Calculated properties

Compound	System	Functional	Remark	IR intensity per cell with the field normal to the surface [km/mol]
a-InGaZnO₄ surface at a coverage of 6.9 OH/nm²	band of the umbrella of CH3 bonded to C (3 modes per cell) at the reacting site before the step O-SiH2(NHtBu)* + H2O → O-SiH2(OH)* + tBuNH2 (earlier: SiH2(NHtBu)2 binds at O-H and loses NHtBu as tBuNH2), computational cell 1.2 nm² in area	DFT-PBEsol	not checked against measurements; one small patch, and a learned potential made the glass	17
α-cristobalite SiO2(101) with 4.9 single silanols per nm²	band of the bend of OH bonded to Si (mixed with the Si-O stretch of OH bonded to Si; motion of the slab's own bonds; the lower in wavenumber of 2 such; one mode per cell) at the reacting site before the step O-SiMe3* + HfCl4 → O-HfCl3* + SiMe3Cl (earlier: SiMe3(NMe2) binds at O-H and loses NMe2 as HNMe2), 1.6 nm² cell	rev-vdW-DF2	not checked against measurements	0.5
hydroxyl-terminated monoclinic HfO₂(-111) with 2.3 terminal and 2.3 bridged OH per nm²	band of the bend of OH bonded to three Hf (the higher in wavenumber of 2 such; one mode per cell) at the reacting site after the step O-H* + O-MoO2Cl* → (O)2MoO2* + HCl (earlier: MoO2Cl2 binds at O-H and loses Cl as HCl), computational cell 1.3 nm² in area	DFT-PBEsol	not checked against measurements; other bonds also changed, which the equation doesn't show; the product may have lower forms	0.1
bare Mo(110)	band of the Si-Cl stretch of Cl bonded to Si (mixed with the symmetric Mo-Si stretch of Si bonded to Cl and three Mo; one mode per cell) at the reacting site before the step SiH2Cl* → SiH2* + Cl* (earlier: SiH2Cl2 dissociates at its bond to Cl), 1.1 nm² cell	rev-vdW-DF2	not checked against measurements	63
clean Ru(0001) surface	band of the Ru-O stretch of O bonded to C and Ru (2 modes per cell) at the reacting site before the step W(CO)5* → W(CO)4* + CO* (earlier: W(CO)6 dissociates at its bond to CO), computational cell 1.0 nm² in area	DFT-PBEsol	not checked against measurements	0.3
clean Si(001)-(2×1) surface	band of the bend of OH bonded to Ge (one mode per cell) at the reacting site after the step H2O(g) → OH* + H* (at neighbouring atoms of two dimers in one row (bare Ge and bare Ge)), computational cell 2.4 nm² in area	r2SCAN+rVV10	not checked against measurements; the product may have lower forms	33
clean Ir(111) surface	band of the symmetric C-H stretch of CH3 bonded to C (the lower in wavenumber of 2 such; one mode per cell) at the reacting site after the step ZnEt2 → ZnEt* + Et*, computational cell 1.0 nm² in area	DFT-PBEsol	not checked against measurements; the product may have lower forms	1.4
β-Si₃N₄(10-10) surface terminated with 4.5 NH₂ and 4.5 NH per nm²	band of the symmetric N-H stretch of hydrogen-bonded NH2 bonded to Si (one mode per cell) at the reacting site after the step N-H* + SiMe3(NMe2) → N-SiMe3* + HNMe2, computational cell 1.3 nm² in area	HSE06-D3(BJ)	not checked against measurements; the product may have lower forms	5.1